First-principles data

Task: estimate the hybrid DFT (HSE06) result for Pca2_1 Hf0.5Zr0.5O2:Si with 6.25% Si on the cation sublattice and 3.12% uncompensated O vacancies on the O sublattice (σ = 0, single SQS configuration, Hf15Zr15Si2O62) (remark: not checked against measurements; the polar phase is strongly distorted; uncertain, as one strain is very soft).
Answer: B_VRH 145 GPa and G_H 57 GPa